DFT results

Formula; Symmetry; Method; ΔEf [eV/atom]
Pb2Sn4Se5Te; No. 156; LDA; -0.40